## MnFe2NiB2 [Fmm2]
PBEsol results
D(E) averaged from about 0.2 eV below to about 0.2 eV above E_F: 0.633 states/eV per atom
DOS spin polarization near E_F: 9.71 %
maximum local spin moment: 1.938 μ_B

## VMoN2 [P-6m2]
PBE results
D(E) averaged from about 0.2 eV below to about 0.2 eV above E_F: 0.625 states/eV per atom

## FePt2Ni [P4/mmm], +2% axial strain in the [001] direction
PBEsol results
remark: doubtful
D(E) averaged from about 0.2 eV below to about 0.2 eV above E_F: 0.877 states/eV per atom

## HfZr2Se6 [I4/mmm]
PBEsol results
remark: doubtful
D(E) averaged from about 0.2 eV below to about 0.2 eV above E_F: 0.400 states/eV per atom

## SiGe [I-4m2]
AM05 results
D(E) averaged from about 0.2 eV below to about 0.2 eV above E_F: 0.362 states/eV per atom

## SnPbGe2 [P-4m2], -0.5% (110) biaxial strain
optB86b-vdW results
remark: doubtful
D(E) averaged from about 0.2 eV below to about 0.2 eV above E_F: 0.130 states/eV per atom

## GaTaSe4 [P2/m], -1.5% axial strain in the [001] direction
PBE+D3(BJ) results
D(E) averaged from about 0.2 eV below to about 0.2 eV above E_F: 0.299 states/eV per atom
total energy per atom referenced to zero strain: 1.391 meV per atom
uniaxial tensile stress (negative in compression): -1.234 GPa

## Bi2RuFeO6 [C2/m], under 4.5 GPa
r2SCAN+rVV10 results
D(E) averaged from about 0.2 eV below to about 0.2 eV above E_F: 0.306 states/eV per atom
DOS spin polarization near E_F: -83.23 %
maximum local spin moment: 3.985 μ_B